{"formula": "beta-trisilicon tetranitride", "sg": "P63/m", "case": "neutral native nitrogen interstitial (N_i), 28-atom supercell", "xc": "DFT (PBE)", "calculated widest gap near the Fermi level [eV]": 2.036, "calculated gap between filled and empty levels [eV]": 0.701, "measured": "undoped Si3N4 (amorphous): band gap = 5.0 eV (stoichiometric)"}
{"formula": "InAlPAs", "sg": "Pmm2", "xc": "WC", "calculated widest gap near the Fermi level [eV]": 1.083, "calculated gap between filled and empty levels [eV]": 1.083}